Calculated properties

TiPt$_{2}$Se$_{4}$Te$_{2}$ in P$\bar{3}$m1, trigonal | HSE06+D3(BJ) | density of states within about 0.2 eV of the Fermi energy: 0.217 states/eV per atom | spin polarisation near the Fermi level: 66.10 % | maximum local spin moment: 0.303 Bohr magnetons
VRu2 in Immm, -1.6% biaxial strain in the (100) plane | r2SCAN | density of states within about 0.2 eV of the Fermi energy: 1.300 states/eV per atom | average v$_{F}$: 3.519 10⁵ m/s | energy difference ΔE with respect to the unstrained lattice: 9.515 meV per atom | direction-averaged in-plane stress σ$_{ip}$ (positive for tension): -7.089 GPa
RuCuGa2 in P4/mmm, on the lattice of RuIrGa2 | PBEsol | density of states within about 0.2 eV of the Fermi energy: 0.486 states/eV per atom | average v$_{F}$: 5.436 10⁵ m/s | polarization-averaged intraband plasma energy: 6.013 eV | unscreened plasma energy in the basal plane: 6.383 eV | Drude plasma energy ħω_p along the c axis: 5.196 eV | ρ × λ (directional average): 9.362 10⁻¹⁶ Ω m²
CoPt$_{2}$Cu in P4/mmm, tetragonal | LDA | density of states within about 0.2 eV of the Fermi energy: 0.778 states/eV per atom | average v$_{F}$: 4.119 10⁵ m/s | spin polarisation near the Fermi level: -42.03 % | maximum local spin moment: 1.889 Bohr magnetons
TaSnSe$_{2}$ in P$\bar{6}$m2, hexagonal, -2.25% strain applied along the [1$\bar{1}$00] axis | rev-vdW-DF2 | density of states within about 0.2 eV of the Fermi energy: 0.424 states/eV per atom | average v$_{F}$: 5.130 10⁵ m/s | energy difference ΔE with respect to the unstrained lattice: 4.441 meV per atom | axial stress under uniaxial loading (tensile positive): -2.691 GPa
TaGe in P213 | vdW-DF-cx | density of states within about 0.2 eV of the Fermi energy: 0.325 states/eV per atom
ZnPd$_{2}$Cu in Fm$\bar{3}$m, cubic | TPSS | density of states within about 0.2 eV of the Fermi energy: 0.170 states/eV per atom | average v$_{F}$: 9.725 10⁵ m/s
HfZr$_{4}$Cu in P4/mmm, tetragonal | HSE06 | density of states within about 0.2 eV of the Fermi energy: 0.890 states/eV per atom
CaScS$_{2}$ in P4/mmm, tetragonal, fixed CaYS$_{2}$ cell | LDA | density of states within about 0.2 eV of the Fermi energy: 0.427 states/eV per atom | average v$_{F}$: 5.337 10⁵ m/s
Sb$_{3}$GaN$_{4}$ in P3m1, trigonal | LDA | density of states within about 0.2 eV of the Fermi energy: 0.337 states/eV per atom
Heusler TiFe2Sn in Fm-3m, +5.4% shear strain between [001] and [110] | vdW-DF3-opt2 | density of states within about 0.2 eV of the Fermi energy: 0.276 states/eV per atom | average v$_{F}$: 1.567 10⁵ m/s | energy difference ΔE with respect to the unstrained lattice: 13.73 meV per atom | stress in shear: 6.044 GPa
Cu2SnTe3 in Imm2, +1.6% biaxial strain in the (001) plane | PBEsol | density of states within about 0.2 eV of the Fermi energy: 0.152 states/eV per atom | energy difference ΔE with respect to the unstrained lattice: 2.621 meV per atom | direction-averaged in-plane stress σ$_{ip}$ (positive for tension): 0.922 GPa
Y2CuZnAs2O2 in P-4m2 | PBEsol | density of states within about 0.2 eV of the Fermi energy: 0.192 states/eV per atom | polycrystalline shear modulus in the Voigt-Reuss-Hill approximation: 42.00 GPa | modulus of elasticity (Hill average): 108.2 GPa | elastic stiffness coefficient c$_{11}$: 172.8 GPa | elastic stiffness coefficient c$_{12}$: 64.62 GPa | elastic stiffness coefficient c$_{13}$: 56.36 GPa
Ca$_{2}$RhPt$_{3}$ in R$\bar{3}$m, rhombohedral, under +2.25% shear between [1$\bar{1}$00] and [0001] | r2SCAN+rVV10 | density of states within about 0.2 eV of the Fermi energy: 0.384 states/eV per atom
WTaGe2Si2 in Cm | HSE12s+SOC | density of states within about 0.2 eV of the Fermi energy: 0.204 states/eV per atom
TaNiGa in P$\bar{6}$2m, hexagonal | r2SCAN | density of states within about 0.2 eV of the Fermi energy: 0.413 states/eV per atom
Sn2SSe2Te in P3m1 | rev-vdW-DF2 | density of states within about 0.2 eV of the Fermi energy: 0.269 states/eV per atom
CaYZn2Ge2 in P-3m1, on the lattice of CaYCu2Ge2 | HSEsol | density of states within about 0.2 eV of the Fermi energy: 0.284 states/eV per atom
Hf2CuPd in Fm-3m | HSE06 | density of states within about 0.2 eV of the Fermi energy: 0.829 states/eV per atom | average v$_{F}$: 4.279 10⁵ m/s
YRu$_{2}$AsSi in I4mm, tetragonal | HSE06 | density of states within about 0.2 eV of the Fermi energy: 0.279 states/eV per atom
Zr$_{2}$CuPdAl$_{2}$ in C2/m, monoclinic | HSE06 | density of states within about 0.2 eV of the Fermi energy: 0.406 states/eV per atom | spin polarisation near the Fermi level: 3.81 % | maximum local spin moment: 0.753 Bohr magnetons
TaRh$_{2}$Al in I4/mmm, tetragonal | LDA | density of states within about 0.2 eV of the Fermi energy: 0.473 states/eV per atom | average v$_{F}$: 3.615 10⁵ m/s
Mo6RuAl in Pm-3 | OFR2 (remark: doubtful: the average over energy may be far from the value at the Fermi level itself, and can even change the other way) | density of states within about 0.2 eV of the Fermi energy: 1.251 states/eV per atom
NbV$_{2}$Mo in F$\bar{4}$3m, cubic | BLYP | density of states within about 0.2 eV of the Fermi energy: 1.446 states/eV per atom | average v$_{F}$: 3.988 10⁵ m/s
LaAu$_{2}$Pt$_{3}$ in Cmmm, orthorhombic | HSEsol | density of states within about 0.2 eV of the Fermi energy: 0.386 states/eV per atom
La$_{2}$TiNbGe$_{2}$ in P$\bar{4}$m2, tetragonal, +2% (001) biaxial strain, out-of-plane dimension fixed | HISS | density of states within about 0.2 eV of the Fermi energy: 0.497 states/eV per atom | energy difference ΔE with respect to the unstrained lattice: 12.14 meV per atom | direction-averaged in-plane stress σ$_{ip}$ (positive for tension): 3.831 GPa
ordered Zr$_{0.25}$Ti$_{0.75}$Si in Cm, monoclinic, -2% strain applied along the [100] axis | HSE06 | density of states within about 0.2 eV of the Fermi energy: 0.249 states/eV per atom | energy difference ΔE with respect to the unstrained lattice: 3.595 meV per atom | axial stress under uniaxial loading (tensile positive): -3.612 GPa
WC$_{2}$ in R$\bar{3}$m, rhombohedral, fixed WB$_{2}$ cell | optB88-vdW | density of states within about 0.2 eV of the Fermi energy: 0.391 states/eV per atom
YN$_{2}$ in C2/c, monoclinic | HISS+SOC (remark: doubtful: it relaxed to a cell whose proportions differ from the given one's by over 8%) | density of states within about 0.2 eV of the Fermi energy: 0.240 states/eV per atom
L21 YCu$_{2}$In | PBEsol | density of states within about 0.2 eV of the Fermi energy: 0.342 states/eV per atom | average v$_{F}$: 6.759 10⁵ m/s | polycrystalline shear modulus in the Voigt-Reuss-Hill approximation: 42.88 GPa | modulus of elasticity (Hill average): 112.2 GPa | elastic stiffness coefficient c$_{11}$: 142.1 GPa | elastic stiffness coefficient c$_{12}$: 74.89 GPa
AuTi₃N in Pm3̄m, under biaxial strain of +1% in the (001) plane | r2SCAN | density of states within about 0.2 eV of the Fermi energy: 0.645 states/eV per atom | spin polarisation near the Fermi level: 50.64 % | maximum local spin moment: 0.298 Bohr magnetons | energy difference ΔE with respect to the unstrained lattice: 0.795 meV per atom | direction-averaged in-plane stress σ$_{ip}$ (positive for tension): 2.284 GPa
Zr$_{3}$AuZn$_{2}$ in P4/mmm, tetragonal | PBEsol | density of states within about 0.2 eV of the Fermi energy: 0.725 states/eV per atom | polarization-averaged intraband plasma energy: 3.384 eV | unscreened plasma energy in the basal plane: 3.501 eV | Drude plasma energy ħω_p along the c axis: 3.138 eV | ρ × λ (directional average): 16.09 10⁻¹⁶ Ω m² | ρλ figure of merit for basal-plane transport: 14.75 10⁻¹⁶ Ω m²